At the r2SCAN level, the ZrIn2Cl6(001) surface [C2/m] (11.5 Å thick film) shows an EA of 4.11 eV. At the PBEsol level, the Al3PAs2(100) surface [Cmc21] (11.9 Å thick film) shows an EA of 3.96 eV. According to r2SCAN, the RhLiRb2Br6(10-10) surface [P-3m1] (18.9 Å thick film) has an EA of 3.78 eV. At the LDA level, the Ag2SiSeTe2(010) surface [Cmc21] (11.1 Å thick film) shows an EA of 4.50 eV.